DFT results

HSE06 run on AlNbO4 in F-43m, No. 216, using the GaNbO4 cell parameters finished: mean nearest-neighbor separation = 1.802 Å, average distance from the Al site to its 4 nearest neighbors = 1.792 Å
PET-OMAD-S (machine-learned potential) run on C4GePbSi3Sn in P1, No. 1 finished: bulk modulus B = 137 GPa
r2SCAN run on LaMg2Pt2 in I4/mmm, No. 139 finished: ρλ figure of merit for c-axis transport = 11.90 10⁻¹⁶ Ω m²
r²SCAN+D3(BJ) run on AgBS2 in C2/c, No. 15, -3% biaxial strain in (001), no Poisson relaxation (remark: doubtful: it relaxed to a cell whose proportions differ from the given one's by over 8%; without LO-TO splitting) finished: maximum zone-center phonon frequency (no LO-TO splitting) = 822 1/cm
HISS run on CdP2Si chalcopyrite finished: calculated direct band gap = 2.274 eV [observed: smallest direct gap 2.71 eV (chalcopyrite, 90 K, thermoreflectance)]
r2SCAN run on Cl6CsSb in R-3, No. 148 finished: E_form = -1.31 eV/atom
PBEsol run on Mg2SSe in I-42d, No. 122, (001) biaxial strain, ε = -3% finished: minimum optical phonon frequency ω_min at the Γ point (imaginary modes negative) = 77.46 1/cm, mean phonon thermal conductivity κph at a temperature of 300 K = 9.476 W/(m K), κ_lat ⊥ c at 300 K = 9.441 W/(m K), lattice thermal conductivity κL along c at 300 K = 9.547 W/(m K), orientation-averaged phonon thermal conductivity at 300 K for isotopically pure material = 9.853 W/(m K)
HISS+SOC run on Li2ZrCl6 in R-3 finished: calculated bandgap = 5.64 eV
r2SCAN run on AlInSb2 in R3m, No. 160 finished: lattice parameter a = 4.498 Å, lattice parameter c = 44.16 Å, D_calc = 4.960 g/cm^3, mean nearest-neighbor separation = 2.725 Å
WC run on BInNP in Pmc21, No. 26 finished: near-Fermi-level density of states (DOS, window half-width ≈ 0.2 eV) = 0.092 states/eV per atom
PBEsol+DMFT run on C5Nb2VW2 in P3m1, No. 156 finished: largest local d moment surviving at long times in the paramagnet = 0.283 Bohr magnetons, highest instantaneous on-site magnetic moment of the d electrons = 1.753 Bohr magnetons, m*/m_band = 1.131
mTASK run on Heusler Co2GeTi, (110) biaxial strain, ε = -1% finished: magnetic moment per atom = 0.50 Bohr magnetons per atom [observed: unstrained Co2GeTi (Fm-3m): saturation moment per atom 0.5 μB (low temperature compared to Tc, SQUID magnetometry)]